crystal; symmetry; theory; θD from elastic constants [K]
zirconium aluminum telluride (Zr3AlTe); Cmcm; PBEsol; 266.9
Sr2MgHg3 intermetallic; Cm; r2SCAN; 132.8